First-principles data

PBEsol run on Au2ZnSiO4 (I-4, #82) finished: density of states within about 0.2 eV of the Fermi level = 0.432 states/eV per atom
mBEEF run on HfVCN (P-6m2, #187), constrained to the HfNbCN lattice (remark: doubtful: the average over energy may be far from the value at the Fermi level itself, and can even change the other way) finished: density of states within about 0.2 eV of the Fermi level = 0.223 states/eV per atom
LDA run on YHf2N3 (P-3m1), +2% uniaxial strain along [0001] finished: density of states within about 0.2 eV of the Fermi level = 0.264 states/eV per atom
HSE06 run on WH (P6_3/mmc, #194), -4.5% (0001) biaxial strain, out-of-plane dimension fixed finished: density of states within about 0.2 eV of the Fermi level = 0.260 states/eV per atom, mean Fermi velocity = 5.343 10⁵ m/s, energy relative to the unstrained cell = 94.81 meV/atom, mean in-plane stress, positive in tension = -43.60 GPa
LDA (VWN) run on Co2IrSi3 (P4/mmm, #123) finished: density of states within about 0.2 eV of the Fermi level = 0.661 states/eV per atom
r2SCAN run on LaPdZnPb2 (I-4m2, #119) finished: density of states within about 0.2 eV of the Fermi level = 0.286 states/eV per atom
MS-PBEl run on ZnNbF6 (P312, #149) (remark: doubtful: a missing or small moment may come from starting with too little spin, or none) finished: density of states within about 0.2 eV of the Fermi level = 1.583 states/eV per atom
revTPSS run on TaW2MoP4 (C2, #5) finished: density of states within about 0.2 eV of the Fermi level = 0.491 states/eV per atom
r2SCAN run on Y2Ir2Li (Immm, #71) finished: density of states within about 0.2 eV of the Fermi level = 0.382 states/eV per atom, Drude plasma energy (mean over directions) = 4.103 eV, resistivity times mean free path, ρλ (mean over directions) = 18.26 10⁻¹⁶ Ω m²
PBEsol run on gamma′-Ni4N, ε_biax = -1.6% in the (001) plane finished: density of states within about 0.2 eV of the Fermi level = 1.605 states/eV per atom, spin polarisation near the Fermi level = -41.05 %, largest spin moment on one atom = 0.634 μB, energy relative to the unstrained cell = 7.442 meV/atom, mean in-plane stress, positive in tension = -7.908 GPa
MS-B86bl run on Hf2InN (P6_3/mmc, #194), +3% (11-20) biaxial strain, out-of-plane dimension fixed finished: density of states within about 0.2 eV of the Fermi level = 0.371 states/eV per atom, energy relative to the unstrained cell = 30.05 meV/atom, mean in-plane stress, positive in tension = 9.229 GPa
HSE06 run on Zr3C2 (P-3m1, #164) finished: density of states within about 0.2 eV of the Fermi level = 0.425 states/eV per atom